{"compound": "HfCp(NMe2)3 adsorbed on Si(111), with one H on each top Si atom", "system": "non-dissociative adsorption, θ = 0.87 nm⁻²", "method": "ωB97M-V//r²SCAN+rVV10", "remark": "not checked against measurements", "adsorption energy (negative if bound) [eV]": -0.70}
{"compound": "HF on NH2-functionalized α-cristobalite SiO2(101) (4.9 NH2 per nm²)", "system": "non-dissociative adsorption, θ = 0.61 nm⁻²", "method": "RPA@PBEsol//r²SCAN+rVV10", "remark": "not checked against measurements; the surface is metastable, as it has a lower form", "adsorption energy (negative if bound) [eV]": -0.54}
{"compound": "atomic H adsorbed on fluorinated α-Al2O3(0001), with 15.3 bridging F per nm²", "system": "at an adsorbate coverage of 0.73 per square nanometre", "method": "r²SCAN+rVV10", "remark": "not checked against measurements", "adsorption energy (negative if bound) [eV]": -0.04, "adsorption energy with respect to 1/2 H2(g) [eV]": 2.29}
{"compound": "MeNH2 adsorbed on hydroxylated monoclinic HfO2(-111), with 2.3 terminal OH and 2.3 bridging OH per nm²", "system": "non-dissociative adsorption, θ = 0.76 nm⁻²", "method": "RPBE-D3//r²SCAN+rVV10", "remark": "not checked against measurements", "adsorption energy (negative if bound) [eV]": -1.39}